DFT results

[PBEsol] Mo2PtC (space group P-3m1), B substituting for C, 1 in 9: density of states within about 0.4 eV of the Fermi level = 0.690 states/eV per atom
[r2SCAN] SrGaSi (space group I41md, tetragonal), neutral missing Ga atom, 30-atom cell: density of states within about 0.4 eV of the Fermi level = 0.387 states/eV per atom
[PBEsol] RuCoNi2Al4 (space group P4/mmm, tetragonal), In substitutional on Ru, 1 in 4: density of states within about 0.4 eV of the Fermi level = 0.494 states/eV per atom, spin polarisation near the Fermi level = -3.71 %, net spin moment of the cell = 1.961 μB, largest spin moment on one atom = 0.507 μB
[r2SCAN+D3(BJ)] Mo3VSe7Te (space group Cm): density of states within about 0.4 eV of the Fermi level = 0.409 states/eV per atom